With r2SCAN+rVV10, we obtain for monoclinic RhSbSe₄ (C2/m) a Se a-axis RMS displacement at 298 K of 0.092 angstrom, an rms vibrational amplitude of Se in the b direction at 298 K of 0.084 angstrom and a u_rms of Se along c at 298 K of 0.085 angstrom.
Calculations on Nd(OH)2Cl (P21/m) with r2SCAN meta-GGA yield a Nd a-axis RMS displacement at 298 K of 0.079 angstrom, an rms vibrational amplitude of Nd in the b direction at 298 K of 0.068 angstrom, a u_rms of Nd along c at 298 K of 0.086 angstrom, an O a-axis RMS displacement at 298 K of 0.093 angstrom, an rms vibrational amplitude of O in the b direction at 298 K of 0.092 angstrom and a u_rms of O along c at 298 K of 0.095 angstrom.